{"compound": "Ba₃CdTa₂O₉(10-10) surface", "space_group": "P-3m1", "system": "top layer half a plane of BaCdO, then 2 O, from the bulk band edges", "method": "HSE06", "electron affinity [eV]": 0.70}
{"compound": "Ba₂TmNbO₆", "space_group": "Fm-3m", "system": "V(O)", "method": "r²SCAN with HSE06 band edges", "remark": "further charges may be stable; 4f levels left out", "(+2/+1) charge transition level above the VBM [eV]": 3.37, "(+2/+1) charge transition level below the CBM [eV]": 1.13, "(+1/0) charge transition level above the VBM [eV]": 4.14, "(+1/0) charge transition level below the CBM [eV]": 0.36}
{"compound": "HoMoB₄", "space_group": "Pbam", "system": "C(B), lattice site 4h, frac. coords 0.11 0.55 0.5, in the growth limit where the defect forms most readily", "method": "r²SCAN with HSE06 band edges", "remark": "further charges may be stable", "defect formation energy of the +1 charge state for EF at the valence band edge [eV]": 0.32, "defect formation energy of the 0 charge state for EF at the valence band edge [eV]": 0.82}
{"compound": "KTaP₂O₆(P₂O₇)", "space_group": "P2₁2₁2₁", "system": "Ba(K)", "method": "r²SCAN with HSE06 band edges", "remark": "further charges may be stable", "(+1/0) charge transition level above the VBM [eV]": 4.09, "(+1/0) charge transition level below the CBM [eV]": 1.35}
{"compound": "C₆H₇BrO₃", "space_group": "P2₁2₁2₁", "system": "V(Br), reservoirs: phases into which the host would decompose", "method": "r²SCAN+rVV10 with HSE06 band edges", "defect formation energy of the +1 charge state for EF at the valence band edge [eV]": 0.85, "defect formation energy of the 0 charge state for EF at the valence band edge [eV]": 1.65, "defect formation energy of the -1 charge state for EF at the valence band edge [eV]": 5.60}
{"compound": "Ag₂Zr(SeO₃)₂F₂(0 1 0) surface", "space_group": "Cmce", "system": "top layer AgO, then Se", "method": "r²SCAN", "surface energy [J m-2]": 0.31}
{"compound": "C₂₀H₁₄O₂", "space_group": "P-1", "system": "V(H), lattice site 2i, frac. coords [0.46, 0.85, 0.29]", "method": "r²SCAN+rVV10 with HSE06 band edges", "(+1/0) charge transition level above the VBM [eV]": 0.95, "(+1/0) charge transition level below the CBM [eV]": 2.62, "(0/−1) charge transition level above the VBM [eV]": 3.13, "(0/−1) charge transition level below the CBM [eV]": 0.44}
{"compound": "PdAu₂F₈(1 0 -1) surface", "space_group": "P2₁/c", "system": "top layer F, then AuF₂ (out of AuF₃), F (out of AuF₃) and Pd", "method": "r²SCAN", "calculated surface band gap [eV]": 1.04}